GGA-PBEsol gives tetragonal SmTiGe (I4/mmm) a density of states within about 0.2 eV of the Fermi energy of 3.571 states/eV per atom, a spin polarisation near the Fermi level of 78.91 % and a max. atomic spin moment ms of 5.649 Bohr magnetons.
MS-B86bl predicts that the (101) surface of Mg4AlSn (P4/mmm) (3.9 Å film) has a density of states within about 0.2 eV of the Fermi energy of 0.536 states/eV per atom.
HSE06 gives the (1 0 0) facet of tetragonal La3Fe2N3P2 (I4/mmm) (5.6 Å thin film) a density of states within about 0.2 eV of the Fermi energy of 0.167 states/eV per atom, a spin polarisation near the Fermi level of 39.22 % and a max. atomic spin moment ms of 2.708 Bohr magnetons.
r²SCAN predicts that the (1 0 0) facet of tetragonal HfPtPd2 (I4/mmm) (9.9 Å thin film) has a density of states within about 0.2 eV of the Fermi energy of 0.345 states/eV per atom.
HSE06 gives the (1 1 0) facet of orthorhombic TaNbCo (Fmmm) (4.3 Å thin film) a density of states within about 0.2 eV of the Fermi energy of 0.787 states/eV per atom.
r²SCAN gives trigonal LaGa2Si2 (P-3m1) a density of states within about 0.2 eV of the Fermi energy of 0.360 states/eV per atom.
r²SCAN predicts that the (001) surface of ZrNiSi2 (Cmcm) (13.4 Å film) has a density of states within about 0.2 eV of the Fermi energy of 0.299 states/eV per atom.
v2-sregTM gives hexagonal YbCuBi (P63mc) (remark: doubtful) a density of states within about 0.2 eV of the Fermi energy of 0.072 states/eV per atom.
GGA-PBEsol predicts that a film with its surfaces parallel to the (110) planes of PdNiCu4 (thickness ≈ 9 Å) has a density of states within about 0.2 eV of the Fermi energy of 0.541 states/eV per atom.
r2SCAN+rVV10 gives the (10-10) facet of hexagonal MoNi5 (P-62m) (11.3 Å thin film) a density of states within about 0.2 eV of the Fermi energy of 1.125 states/eV per atom.
GGA-PBEsol predicts that the (1 0 0) facet of orthorhombic Co5Ag3 (Imm2) (5.3 Å thin film) has a density of states within about 0.2 eV of the Fermi energy of 1.124 states/eV per atom, a spin polarisation near the Fermi level of -75.01 % and a max. atomic spin moment ms of 1.879 Bohr magnetons.
GGA-PBEsol predicts that the (11-20) surface of Ni3CuAl3 (R3m) (4.0 Å film) has a density of states within about 0.2 eV of the Fermi energy of 0.961 states/eV per atom, a spin polarisation near the Fermi level of -39.06 % and a max. atomic spin moment ms of 0.680 Bohr magnetons.
GGA-PBEsol predicts that the (11-20) facet of hexagonal ordered RhZn2Ge0.5Si0.5 (P-6m2) (6.1 Å thin film) (remark: doubtful: the cells may differ in a second way, such as a distortion that only some of them made, so their differences needn't come from the stated change) has a density of states within about 0.2 eV of the Fermi energy of 0.472 states/eV per atom.
r2SCAN-L gives monoclinic Hf2Nb3C2N3 (C2/m) a density of states within about 0.2 eV of the Fermi energy of 0.357 states/eV per atom.
GGA-PBEsol predicts that the (1 1 0) facet of cubic ZrCu2Zn (Fm-3m) (10.8 Å thin film) has a density of states within about 0.2 eV of the Fermi energy of 0.471 states/eV per atom.
GGA-PBEsol gives the (0 1 0) facet of monoclinic Zr2PtGe (P21/m) (7.8 Å thin film) a density of states within about 0.2 eV of the Fermi energy of 0.781 states/eV per atom.